According to HSE, Ru substituting for Al (site 1 of 2) in D022 TaAl3 (space group I4/mmm) (1 in 27) has a density of states within about 0.4 eV of the Fermi energy of 0.236 states/eV per atom. At the HSE level, an O substitutional on N in Ti2InN (space group R3m, #160) (1 out of 7) (remark: doubtful: the average over energy may be far from the value at the Fermi level itself, and can even change the other way) shows a density of states within about 0.4 eV of the Fermi energy of 0.362 states/eV per atom. At the HSE level, KZrTe2 (space group R3m, #160) shows a density of states within about 0.4 eV of the Fermi energy of 0.446 states/eV per atom. At the GGA-PBEsol level, an I substitutional on Te (site 2 of 2) in Y3SnTe2 (space group C2/c, #15) (1 out of 12) shows a density of states within about 0.4 eV of the Fermi energy of 0.357 states/eV per atom.